Calculated properties

Formula; Functional; Remark; Formation energy at the most stable site, referenced to bulk Sr [eV]
lone Sr atom on a substrate-free pristine 1H-MoS₂ single layer; r2SCAN+rVV10; this method missed its lab check; 0.22